We ran rVV10 on ordered ZrS1.5Te0.5 in P3m1 (+1% isotropic strain within the (0001) plane) (remark: without LO-TO splitting) and found that its top zone-centre optical mode is 307 cm^-1.
When GaAl4PSb4 in R3m (+2% biaxial strain in the (0001) plane) is calculated with MACE-MPA-0 (machine-learned potential) (remark: without LO-TO splitting), the top zone-centre optical mode is 379 cm^-1.
When VLiTe2 in P6_3/mmc is calculated with BEEF-vdW (remark: doubtful: the result may have an error that comes from the set-up or the analysis), the softest optical mode frequency at q = 0 (negative if unstable) is 35.65 cm^-1.
We ran DFT-PBEsol on CuAlO2 (copper(I) aluminate) in R-3m and found that its strong optical absorption onset E_onset at 10 μm⁻¹ is 2.657 eV, its spectral reflectance at 589 nm is 19.63 %, its index of refraction at 589 nm is 2.554, its extinction coefficient at 589 nm is 0.283, its index of refraction at 193 nm is 2.010 and its extinction coefficient at 193 nm is 0.819.